1. gas-phase reaction Al(N(CH3)2)(C2H5)2 → Al(N(CH3)2) + CH3CH2CH2CH3: r2SCAN-D4//PBE0-D3(BJ) (remark: not checked against measurements) enthalpy of reaction at 298 K 111.8 kJ/mol
2. the gas-phase dissociative electron attachment e⁻ + Si2H4 → SiH2⁻ + SiH2, parent molecule: disilene: ωB97M-V//ωB97X-D3(BJ) (remark: not checked against measurements) minimum energy thermochemically required for the reaction at 0 K 1.36 eV